DFT (PBEsol) gives SrZn2F6 (C2/m) an enthalpy of formation of -2.82 eV per atom.